With PBEsol, we obtain for the Σ3 (111)[1-10] STGB in fcc Ag (pulled along its normal at 0 K with the lateral lattice held, 12-site bicrystal 2.9 Å across at its narrowest with boundaries 14 Å apart, 450 eV cutoff, strain counted from the clean bicrystal's length, tension positive) a normal stress σ at a strain of 18% of 15.5 GPa.
Calculations on a Zn atom (bonded to 4 O; to 6 O without the defect; 2.45 Å from the defect) at an O vacancy holding one H (charge +1; as H on metal; the missing O was bonded to 2 Ga and 2 Zn; nearest metals Ga at 1.7 Å, Ga at 2.2 Å, Zn at 2.5 Å, Zn at 2.5 Å and Zn at 2.9 Å) in a-GaZnO (Ga:Zn = 2:1) with LAK on r2SCAN geometries (remark: such values missed their lab check; a learned potential made the glass; the sign means little, as η is near 1) yield a ⁶⁷Zn quadrupole coupling C_Q (eQV_zz/h) of -27.4 MHz.